DFT results

clean W(110), reaction [C6H5N]H* + SiH3(NiPr2) → [C6H5N]SiH3* + HNiPr2 (SiH3(NiPr2) = (diisopropylamino)silane) at a full inhibitor layer of aniline (bound by aniline → C6H6N* + ½ H2; 2.7 per nm²), 1.48 nm² cell, gas at 10 Pa | transition-state theory on r²SCAN+rVV10 (remark: not checked against measurements; an unconfirmed saddle; other bonds change too; the true top may be higher; with estimated vibrations) | lg(A/s⁻¹) for the forward reaction of the adsorbed reactant, T = 250 °C: 13.1 | log10 of the forward rate constant from the adsorbed state (s⁻¹) at 250 °C: 8.0